Calculated properties

When Li2Al2Te3Se in C2 is calculated with HSE06, the calculated bandgap is 3.16 eV.